Simulation summary

Sc$_{3}$BC$_{3}$ [P4/mmm, no. 123] was studied in HSE06, where its formation energy equals -0.66 eV per atom. Within MACE-MPA-0 (machine-learned potential), Ca$_{2}$Ir$_{2}$Ag [Immm, no. 71] is found to have a highest zone-centre vibration of the computed cell of 200.8 cm⁻¹. LaTiSiGe$_{2}$ [I-4m2, no. 119] was studied in PBEsol (remark: without LO-TO splitting), where its highest zone-center phonon frequency equals 293 cm⁻¹. Within r2SCAN+D3(BJ)-ATM, chalcopyrite CuGaSe$_{2}$ [I-42d, no. 122] (-1.6% uniaxial strain along [100]) is found to have an energy relative to the unstrained cell of 0.948 meV/atom and a uniaxial stress, positive in tension of -0.865 GPa. Within PBEsol, RuPdZnGa [Pmmm] is found to have a Poisson's ratio (Hill average) of 0.312, a longitudinal speed of sound in a polycrystal of 5.434 km/s, a transverse speed of sound in a polycrystal of 2.840 km/s and an elastic Debye temperature of 397.1 K. Within PBEsol, Mg$_{4}$S$_{2}$SeTe [I-42m, no. 121] is found to have a mean electron effective mass of 0.24 electron masses. InSiS3 [P-31m] (+1% biaxial strain in the (0001) plane) was studied in LDA, where its volume equals 21.1 Å³ per atom. Zr$_{6}$Cr$_{3}$NiIr$_{2}$ [Cmmm, no. 65] was studied in PBEsol, where its net magnetic moment equals 0.19 μB per atom. YZr$_{2}$Rh [P4mm, no. 99] was studied in PBEsol, where its elastic constant C13 equals 74.68 GPa, its elastic constant C33 equals 102.5 GPa, its elastic constant C44 equals 45.57 GPa, its Drude plasma energy (mean over directions) equals 4.052 eV, its Drude plasma energy (in the basal plane) equals 4.375 eV and its resistivity times mean free path, ρλ (mean over directions) equals 10.20 10⁻¹⁶ Ω m². L12 MnPt$_{3}$ (+2% biaxial strain in the (111) plane) was studied in HSE06, where its density of states within about 0.2 eV of the Fermi level equals 0.464 states/eV per atom, its spin polarisation near the Fermi level equals 13.84 % and its largest spin moment on one atom equals 4.287 μB. In the lab, unstrained MnPt3 (Pm-3m) shows an ordered moment of 3.72 μB (for Mn, Mn site, incompletely ordered alloy, polarized neutron diffraction). Within r²SCAN, Ta$_{2}$Hf$_{2}$Ru [I4/mmm, no. 139] is found to have a volume of 18.7 Å³ per atom. Fe$_{6}$SnGe [P4/mmm, no. 123] (on the lattice of Fe6GaGe) was studied in HSE06 (remark: doubtful: it relaxed to a cell whose proportions differ from the given one's by over 8%), where its net magnetic moment equals 2.15 μB per atom. BaCa5HfO8 [Immm] was studied in PBEsol, where its volume equals 15.2 Å³ per atom. In$_{2}$Al$_{4}$P$_{3}$As$_{3}$ [P3m1, no. 156] (on the lattice of Ga2Al4P3As3) was studied in HSE06, where its calculated band gap equals 2.03 eV. Within PET-OMat-S (machine-learned potential), KTlGeCl$_{6}$ [F-43m, no. 216] is found to have a shear modulus (Hill average) of 4.68 GPa, a Young's modulus (Hill average) of 12.30 GPa, an elastic constant C11 of 15.67 GPa, an elastic constant C12 of 8.69 GPa, an elastic constant C44 of 5.70 GPa and a Poisson's ratio (Hill average) of 0.314. Within PET-MAD-S 1.6 (machine-learned potential), ZnAgGaTe$_{3}$ [Cm, no. 8] is found to have a shear modulus (Hill average) of 17.93 GPa, a Young's modulus (Hill average) of 47.53 GPa, a Poisson's ratio (Hill average) of 0.325, a longitudinal speed of sound in a polycrystal of 3.469 km/s, a transverse speed of sound in a polycrystal of 1.765 km/s and an elastic Debye temperature of 189.3 K.